Compound; System; Functional; Remark; Result
R-3m B(01-12) on Pbca HfO2(001); -; r2SCAN+rVV10 with HSE06 band edges; -; "VBO (film − the substrate) 3.69 eV; CBO (film − the substrate) -0.27 eV"
NbPd3/Si(100); -; r2SCAN; -; interfacial energy γ -0.02 J/m^2
P4/nmm NaMgAs(001) on I4/mmm Ca2ZnN2(001); -; r2SCAN+rVV10 with HSE06 band edges; -; "VBO (film − the substrate) -0.56 eV; CBO (film − the substrate) -0.41 eV"
Bi(0001) on ZrO2(101) (tetragonal zirconia structure); -; r2SCAN+rVV10 with HSE06 band edges; -; n-type SBH 1.65 eV
NbAl3 on Ge(111); -; r2SCAN with HSE06 band edges; this method failed its lab check; "n-type SBH 0.69 eV; p-type SBH -0.03 eV"
TaN(10-11) (P-6m2)/tetragonal Th2N2Te(101); -; r2SCAN+rVV10; this method failed a lab check: work of separation; work of separation (WoS) 2.47 J/m^2
film of Au(111) on Sr2TiO4(001) (K2NiF4 type); -; r2SCAN+rVV10; -; film–substrate separation 2.59 Å
Ba3Al deposited on Al2O3; -; r2SCAN; "a learned potential made the glass; this method failed a lab check: effective work function on HfO₂"; effective work function 3.258 eV
film of Bi(0001) on TaB(101) (CrB type); -; r2SCAN+rVV10; -; "interfacial cleavage energy 1.62 J/m^2; adhesion work (no more than twice the surface energy of the metal) 0.62 J/m^2; contact angle 0 degrees; film–substrate separation 1.78 Å"
Bi(0001) on CaWO4(001) (scheelite structure); -; r2SCAN+rVV10 with HSE06 band edges; -; n-type SBH 1.34 eV
single-layer GaTe on a Pt3Sn(111) electrode; -; r2SCAN+rVV10 with HSE06 band edges; this method failed a lab check: a barrier's change between two contacts, against spectra; "n-type SBH 0.767 eV; p-type SBH 1.356 eV"
substitutional P at the SiO2/Si(001) interface, Si site, dimer model; 1.69×10¹⁴ cm⁻²; r2SCAN; "includes band bending; an idealized interface; this method failed its lab check"; upward shift of the SiO2 band edges relative to silicon caused by the dopant -0.43 eV